fully strained (unrelaxed in-plane) epitaxial Os layer on Rh(110), 3 monolayers
functional: r2SCAN+rVV10
remark: the slab's magnetism may be an artefact
work function Φ: 4.72 eV
d_min between first-ML atoms and substrate Rh: 2.67 Å
Bader charge per atom in the first layer: 0.11 e
absolute Hirshfeld spin moment per atom of the top layer: 0.00 Bohr magnetons
d-band centre of the outermost atomic layer, referenced to the Fermi energy: -1.77 eV

low-density amorphous InGaZnO4 (5.24 g/cm³), Ga atom (neighbours O at 1.83, 1.84, 2.00, 2.02 and 2.04 Å; nearest metal Ga at 2.80 Å), defect-free, quenched sample 3
functional: r2SCAN ΔSCF
remark: not checked against measurements; a learned potential made the glass
Ga 2p core-level binding energy shift relative to the Ga average in the defect-free film: 0.24 eV

monoclinic Rh4Al13 [No. 12]
functional: rev-vdW-DF2
nearest-neighbour Al-Al distance: 2.570 Å
d_min(Al-Rh): 2.370 Å
nearest-neighbour Rh-Rh distance: 3.015 Å

gaseous Sc(OH)3⁻, doublet, anion of: trihydroxoscandium
functional: ωB97X-D3(BJ)
Sc–O distance (center to ligand): 1.947 Å
smallest O–Sc–O bond angle: 113 deg
widest angle at scandium between two Sc–O bonds: 114 deg

cubic Cu [No. 225], (111) cleavage through a layer of interstitial B, 4.52 B per nm² or 1 per 4 primitive cells of the plane, neutral cell, cut between atomic planes 2.06 Å apart
functional: RPBE on rescaled r2SCAN geometries
remark: not checked against measurements
relaxed ΔW_sep per B atom (bulk-to-surface E_seg, negative if embrittling): -0.15 eV
relaxed (W_sep − W_sep,pure)/W_sep,pure: -4.6 %
relaxed W_sep (total for the two surfaces): 2.12 J m⁻²

wurtzite AlN [No. 186], Si substituting for N, charge +1, spin 1, about Cs symmetry, nucleus: Al with 4 N at 1.86 to 2.27 Å and 1 Si at 2.41 Å, 2.41 Å from the atom with the most spin
functional: DD-PBE0 on HSE06 geometries
remark: the isotropic part lacks core polarization
a_iso(²⁷Al): -7.09 MHz
²⁷Al anisotropic hyperfine constant b (A∥ = a + 2b): 7.06 MHz

Ru(CO)2 adsorbed on O-precovered Ru(0001) with 11.8 O atoms per nm², 1.02 nm² cell
functional: r2SCAN+rVV10//rev-vdW-DF2
remark: the same calculation in rev-vdW-DF2 missed its lab check on clean surfaces
ΔE_form (ref. Ru(s), CH4(g), H2O(g), H2(g)): 4.45 eV
ΔΔE_ads vs. clean surface (positive = weaker binding): 1.42 eV

hydroxylated monoclinic HfO2(-111) surface (2.3 terminal OH/nm², 2.3 bridging OH/nm²), Cl atom (in Cl3Zr; bonded to Zr, and to Hf of the surface; Cl-Zr 2.61 Å, Cl-surface Hf 2.71 Å) of the adsorbed product of the step O-H* + ZrCl4 → O-ZrCl3* + HCl, coverage 0.76 per nm²
functional: r2SCAN ΔSCF on r2SCAN+rVV10 geometries
remark: its lab check passed, but had no case like this; the product may have lower forms
Cl 2p3/2 core ionization energy (relative to the vacuum level of the surface with no adsorbate, calibrated using one experimental peak): 203.50 eV

hydrogen interstitial defect in amorphous In-Ga-Zn oxide of metal composition In:Ga:Zn = 1:3:6, 154-atom sample no. 4
functional: r2SCAN + transition-state theory
remark: a learned potential made the glass; the activation energy is too high, to judge by measurements
base-10 logarithm of the defect diffusivity in cm²/s at 100 °C in the +1 charge state: -14.2
base-10 logarithm of the defect diffusivity in cm²/s at 200 °C in the +1 charge state: -11.5
base-10 logarithm of the defect diffusivity in cm²/s at 300 °C in the +1 charge state: -9.8
base-10 logarithm of the defect diffusivity in cm²/s at 400 °C in the +1 charge state: -8.6

amorphous SiO2 with 4.1 OH per nm², reaction O-H* + O-Hf(OH)3* → (O)2Hf(OH)2* + H2O (condensation; following O-H* + HfCl4 → O-HfCl3* + HCl and then O-HfCl3* + H2O → O-HfCl2(OH)* + HCl and then O-HfCl2(OH)* + H2O → O-HfCl(OH)2* + HCl and then O-HfCl(OH)2* + H2O → O-Hf(OH)3* + HCl; the grafted Hf is bonded to one O and one OH of the surface), 1.45 nm² cell
functional: HSE06-D3(BJ)//r2SCAN+rVV10
remark: not checked against measurements; may be largely strain; one patch of a glass that a learned potential made
activation barrier: 0.48 eV
E_a,rev (from adsorbed products): 0.46 eV
E_a,overall incl. desorption (largest energy increase from any state to a later one): 0.48 eV

SiMe3Cl adsorbed on hydroxylated monoclinic ZrO2(-111), with 4.5 bridging OH per nm², coverage 0.75 per nm², reacted: split into SiC3H9 (on O) and Cl (on Zr), 1 Si-Cl bond opened
functional: r2SCAN+rVV10
remark: not checked against measurements; other products may be lower
reactive adsorption energy relative to the gas-phase molecule (negative = exothermic): -1.93 eV

glassy ZrSiO4, reaction Si-O + H2O → Si-OH + H-O of one molecule with one Si-O bond, at one 1.62 Å bond picked for a low product, with the attacked Si bonded to 4 O, and the leaving O to 1 Si and 2 Zr at angles of 90° and 171° to the bond
functional: PBE0-D3(BJ) on r2SCAN+rVV10 geometries
remark: not checked against measurements; a learned potential made the glass; other bonds change too; the search is unsure in glasses with a metal
reactant complex energy with respect to the isolated molecule and the empty glass: -0.72 eV

aqueous cleavage of the Si-O bond of Si(OCH3)2(CH2OC(O)(CH2CH2CH3))-OCH3 by OH⁻, 3 further explicit waters, etchant at 1 mol/L, associative path
functional: ωB97M-V/C-PCM//B3LYP-D4
remark: this method missed its lab check; the change with temperature is unreliable
lg(k/s⁻¹) per bond from Eyring theory at 80 °C and c(etchant) = 1 mol/L: 2.0

near-interface O vacancy with 2 incorporated H atoms in an amorphous Al2O3/bixbyite In2O3(001) stack, 5.2 Å into the amorphous Al2O3 from interface 1
functional: DFT-HSE06
remark: one site in one model; a nearby site is lower; a lower state of another sort isn't counted; a lower structure may be missing; the passivant doesn't stay bonded at the defect; includes a wider rearrangement of the stack; not checked against measurements
binding energy (positive if bound) relative to 2 separate atoms of interstitial H 4.9 Å into the amorphous Al2O3 (Fermi level at the VBM of bixbyite In2O3): 0.86 eV

CCHCHCC* → CHCC* + CHC* on Mo(111)
functional: harmonic transition-state theory on RPBE//rev-vdW-DF2
remark: a much lower path may exist
log10 k_f(200 °C) in s⁻¹: 0.6
log10 k_f(300 °C) in s⁻¹: 2.9
log10 k_f(400 °C) in s⁻¹: 4.5
common logarithm of the rate constant of the back reaction in s⁻¹ per site, at 300 °C and unit coverages: -1.1

Ti-alloyed polar Pca2₁ ZrO2 with Ti on 3.12% of cation sites, stress-free, one quasi-random Zr31TiO64 cell, single domain, axis 1 the long one and 3 along the polarization as counted from fluorite
functional: DFT-HSE06
remark: not checked against measurements
e33: -1.60 C/m²
e31: -2.52 C/m²
e32: -2.06 C/m²
e15: -0.43 C/m²
e24: 0.61 C/m²